Calculated properties

* Mo2STe3 (P3m1), ordered, space group P3m1, 18% unlike pairs: rev-vdW-DF2 (remark: doubtful: a label or description may not fit the structure that was computed) energy relative to the P3m1 ordering with 22% unlike pairs -0.435 meV atom⁻¹